First-principles data

[r2SCAN+rVV10] orthorhombic Ca2MgNi2 in Immm, no. 71: calculated band gap E_g = 0.00 eV
[HSE06 hybrid DFT] tetragonal LaFeIrSi2 in I-4m2, no. 119, (100) face, 8.1 Å film: calculated band gap E_g = 0.00 eV
[DFT (PBEsol)] tetragonal MgGa8 in I4/mmm, no. 139: calculated band gap E_g = 0.00 eV
[BEEF-vdW] monoclinic La6Ru2Zn in C2/m, no. 12: calculated band gap E_g = 0.00 eV
[HSE06 hybrid DFT] Y2Pd2In, (100) thin film, about 8 Å thick: calculated band gap E_g = 0.00 eV
[HSE06 hybrid DFT] tetragonal Gd2CoAl4Ge2 in I4/mmm, no. 139, (100) face, 4.1 Å film: calculated band gap E_g = 0.00 eV
[HSE06 hybrid DFT] orthorhombic CuAl2PSe2 in F222, no. 22: calculated band gap E_g = 2.08 eV
[HSE06 hybrid DFT] hexagonal V4AlC2P in P-6m2, no. 187: calculated band gap E_g = 0.00 eV
[HISS] Mg6CuZn in I4/mmm, (100) surface, 8.8 Å film: calculated band gap E_g = 0.00 eV
[WC] trigonal CsGeBiBr6 in P312, no. 149, (11-20) face, 14.5 Å film: calculated band gap E_g = 2.71 eV
[r2SCAN meta-GGA] tetragonal VFe5Pd2 in I4/mmm, no. 139 (remark: doubtful): calculated band gap E_g = 0.00 eV
[HISS] rhombohedral Ti2Ni3Cu3 in R32, no. 155, (10-10) face, 5.9 Å film: calculated band gap E_g = 0.00 eV
[DFT (PBEsol)] tetragonal CaZnW2O8 in I-4, no. 82: calculated band gap E_g = 2.57 eV
[rVV10] U2ReAl3 in P63/mmc: calculated band gap E_g = 0.00 eV
[HSE06 hybrid DFT] Hf2ZnC in Cmcm, (001) surface, 6.7 Å film: calculated band gap E_g = 0.00 eV
[HSE03+SOC] tetragonal Pd2AuGa2 in P4/mbm, no. 127, (100) face, 3.6 Å film: calculated band gap E_g = 0.00 eV